DFT results

compound & theory & remark & standard deviation over sites beside voids of the lowest single-hop barrier (charge 0, N2 moves to another place) [eV] \\
\hline
molecular N2 at an interstitial site in a-InGaZnO4 & HISS & a learned potential made the glass; not checked against measurements; a lower hop is often missed; one hop doesn't show how mobile it is & 1.06 \\